DFT results

Q: What does PET-OMat-S (machine-learned potential) give for hexagonal TaCr5N6 (#187)?
A: The lowest optical-branch frequency at the BZ center (negative for an imaginary mode) is 73.20 cm⁻¹.

Task: estimate the DFT-LDA result for tetragonal Pb3GeS4 (#123).
Answer: lowest optical-branch frequency at the BZ center (negative for an imaginary mode) -145.9 cm⁻¹

Q: What does DFT (PBE) give for monoclinic ordered Ga0.125Al0.875N (#6)?
A: The lowest optical-branch frequency at the BZ center (negative for an imaginary mode) is 140.3 cm⁻¹, the average high-frequency dielectric constant is 4.689 and the long-wavelength refractive index n∞ averaged over polarisation directions is 2.165.

Q: What does DFT (PBEsol) give for cubic SrSi2 (-1.5% equibiaxial strain in (111))?
A: The lowest optical-branch frequency at the BZ center (negative for an imaginary mode) is 63.68 cm⁻¹.

Task: estimate the MACE-MPA-0 (machine-learned potential) result for Hf3Bi2S3 (P-62m).
Answer: lowest optical-branch frequency at the BZ center (negative for an imaginary mode) 67.26 cm⁻¹

Q: What does MACE-MPA-0 (machine-learned potential) give for Zr5C2N3 (R-3m)?
A: The lowest optical-branch frequency at the BZ center (negative for an imaginary mode) is 99.29 cm⁻¹.

Q: What does EAM (force field) give for TiW (Pm-3m) (-1% biaxial strain in the (001) plane)?
A: The lowest optical-branch frequency at the BZ center (negative for an imaginary mode) is 252.9 cm⁻¹.

Task: estimate the DFT (PBEsol) result for rock-salt TlBr (Fm-3m) (+1.2% uniaxial strain along [001]).
Answer: lowest optical-branch frequency at the BZ center (negative for an imaginary mode) 51.27 cm⁻¹ and average high-frequency dielectric constant 5.310
In experiments on unstrained TlBr (CsCl type, Pm-3m), the electronic permittivity is 5.41.

Q: What does rigid-ion Morse (force field) give for orthorhombic Ca3ZrSn2O9 (#65)?
A: The lowest optical-branch frequency at the BZ center (negative for an imaginary mode) is -130.1 cm⁻¹.

Task: estimate the PET-OMAD-S (machine-learned potential) result for orthorhombic ordered Ge0.125Si0.875 (#35) (4.5 GPa).
Answer: lowest optical-branch frequency at the BZ center (negative for an imaginary mode) 90.31 cm⁻¹

Task: estimate the r2SCAN meta-GGA result for hcp Zn.
Answer: lowest optical-branch frequency at the BZ center (negative for an imaginary mode) 79.13 cm⁻¹

Q: What does GFN1-xTB (tight binding) give for ZrSi5N8 (I-4) (on the lattice of GeSi5N8)?
A: The lowest optical-branch frequency at the BZ center (negative for an imaginary mode) is 97.90 cm⁻¹.

Q: What does DFT-LDA give for trigonal Si3H (#164) (under biaxial strain of +2% in the (0001) plane, other dimensions fixed)?
A: The lowest optical-branch frequency at the BZ center (negative for an imaginary mode) is 77.41 cm⁻¹.

Task: estimate the PET-MAD-S 1.6 (machine-learned potential) result for tetragonal Ba2SrPbO (#123).
Answer: lowest optical-branch frequency at the BZ center (negative for an imaginary mode) 53.82 cm⁻¹

Q: What does DFT (PBEsol) give for InN (+0.75% uniaxial strain parallel to [1-100])?
A: The lowest optical-branch frequency at the BZ center (negative for an imaginary mode) is 83.87 cm⁻¹.

Task: estimate the DFT (PBE) result for SrAs2O6 (P-31m) (at 8 GPa).
Answer: lowest optical-branch frequency at the BZ center (negative for an imaginary mode) 146.0 cm⁻¹

Q: What does DFT (PBEsol) give for CaInAs (P63/mmc)?
A: The lowest optical-branch frequency at the BZ center (negative for an imaginary mode) is 35.14 cm⁻¹.

Task: estimate the MACE-MPA-0 (machine-learned potential) result for Y3AlO6 (Cm).
Answer: lowest optical-branch frequency at the BZ center (negative for an imaginary mode) 63.36 cm⁻¹

Q: What does DFT (PBE) give for MgZnO2 (P-4m2)?
A: The lowest optical-branch frequency at the BZ center (negative for an imaginary mode) is 181.3 cm⁻¹.

Q: What does DFT (PBEsol) give for Li3Bi (P63/mmc) (+2.4% uniaxial strain along [11-20])?
A: The lowest optical-branch frequency at the BZ center (negative for an imaginary mode) is 37.01 cm⁻¹.

Task: estimate the r2SCAN meta-GGA result for α-GeTe (#160) (6 GPa).
Answer: lowest optical-branch frequency at the BZ center (negative for an imaginary mode) 81.86 cm⁻¹

Q: What does PBE+D3(BJ) give for CdI2-type HfSe2 (under biaxial strain of -3% in the (0001) plane, other dimensions fixed)?
A: The lowest optical-branch frequency at the BZ center (negative for an imaginary mode) is 113.3 cm⁻¹.

Q: What does PET-OMat-S (machine-learned potential) give for Al3Ta3As8 (P-6)?
A: The lowest optical-branch frequency at the BZ center (negative for an imaginary mode) is -131.0 cm⁻¹.

Task: estimate the DFT (PBEsol) result for L12 TiPd3 (in the TiZn3 lattice).
Answer: lowest optical-branch frequency at the BZ center (negative for an imaginary mode) 145.1 cm⁻¹

Task: estimate the DFT (PBE) result for CdHgSe2 (P3m1) (+1.5% uniaxial strain along [1-100]).
Answer: lowest optical-branch frequency at the BZ center (negative for an imaginary mode) 27.82 cm⁻¹

Q: What does MACE-MPA-0 (machine-learned potential) give for GeTi2O6 (C2)?
A: The lowest optical-branch frequency at the BZ center (negative for an imaginary mode) is 74.57 cm⁻¹.

Q: What does GFN1-xTB (tight binding) give for trigonal ordered In0.5Ga0.5P (#156) (+1.5% equibiaxial strain in (0001))?
A: The lowest optical-branch frequency at the BZ center (negative for an imaginary mode) is 41.60 cm⁻¹.

Task: estimate the r2SCAN meta-GGA result for a sheet of MoS2 (uniaxially strained by +3% along a shortest lattice vector).
Answer: lowest optical-branch frequency at the BZ center (negative for an imaginary mode) 277.0 cm⁻¹

Task: estimate the DFT (PBEsol) result for ScInAl2O6 (R3) (+1% biaxial strain in the (11-20) plane).
Answer: lowest optical-branch frequency at the BZ center (negative for an imaginary mode) 169.2 cm⁻¹

Q: What does AM05 give for cubic SrB6 (#221)?
A: The lowest optical-branch frequency at the BZ center (negative for an imaginary mode) is 158.1 cm⁻¹.

Task: estimate the MACE-MPA-0 (machine-learned potential) result for monoclinic Sr2AlTaSe6 (#12).
Answer: lowest optical-branch frequency at the BZ center (negative for an imaginary mode) -29.63 cm⁻¹

Task: estimate the PBE+D3(BJ) result for orthorhombic Sb2S3 (#62) (+0.75% uniaxial strain parallel to [010]).
Answer: lowest optical-branch frequency at the BZ center (negative for an imaginary mode) 24.81 cm⁻¹